- Sr-Mg-Ga compound SrMg6Ga4 [P-6m2]: r2SCAN unscreened plasma energy of free electrons 3.98 eV, least unscreened plasma energy over polarisations 3.70 eV, lowest plasmon 12.21 eV, plasmonic quality −ε1/ε2 at 633 nm 0.14, sunlight absorbed by an opaque piece 32 %, daylight through a 10 nm film 12 %
- Ir-Pt-Zn-Al compound IrPtZnAl [P4mm]: r2SCAN interband ε2 (0.5 eV) 45, interband ε2 (0.75 eV) 42, interband ε2 (1 eV) 32, interband ε2 (1.25 eV) 29, interband ε2 (1.5 eV) 20, interband ε2 (2 eV) 15
- KCoS2O8 [C2/m]: r2SCAN+U volume 13.5 Å³ per atom
- zirconium tetrafluoride [C2/c]: r2SCAN shifted to the HSE06 gap refractive index at long wavelengths 1.60, electronic permittivity 2.55, refractive index at 589 nm 1.61, birefringence at long wavelengths 0.048, birefringence at 589 nm 0.050, Abbe number 73 [lab value: refractive index = 1.59 (monoclinic, at 589 nm, single value)]